DFT results

Within r2SCAN on HSE06 geometries, a complex of a substitutional manganese impurity at the gallium site and a substitutional boron impurity at the gallium site in wurtzite gallium mononitride [P63mc] (charge +1, spin 3/2, about C1 symmetry, nucleus: Ga with 4 N at 1.93 to 2.01 Å, 3.17 Å from the atom with the most spin) (remark: the isotropic part lacks core polarization; in a test radical the isotropic part was over 25% off the all-electron value) is found to have an A_iso(⁶⁹Ga) of 20.9 MHz and a ⁶⁹Ga anisotropic hyperfine parameter b (A∥ = a + 2b) of 1.28 MHz.
Within DD-PBE0 on HSE06 geometries, a complex of an arsenic vacancy defect and a substitutional silicon impurity at the gallium site in cubic gallium monoarsenide (charge +1, spin 1/2, about Cs symmetry, nucleus: Ga with 4 As at 2.44 to 2.49 Å, 4.04 Å from the atom with the most spin, mean of 2 alike) (remark: this charge is never the stable one; the isotropic part lacks core polarization) is found to have an A_iso(⁶⁹Ga) of 75.2 MHz and a ⁶⁹Ga anisotropic hyperfine parameter b (A∥ = a + 2b) of 7.94 MHz.
Within DD-PBE0 on HSE06 geometries, a substitutional lithium impurity at the gallium site in beta-gallium sesquioxide [C2/m] (charge +1, spin 3/2, on the Ga site with 4 O at a mean 1.84 Å, about Cs symmetry, nucleus: Ga with 4 O at 1.82 to 1.89 Å, 3.54 Å from the atom with the most spin, mean of 2 alike) (remark: the ground state is unsure; the isotropic part lacks core polarization) is found to have an A_iso(⁶⁹Ga) of -25.8 MHz and a ⁶⁹Ga anisotropic hyperfine parameter b (A∥ = a + 2b) of 0.42 MHz.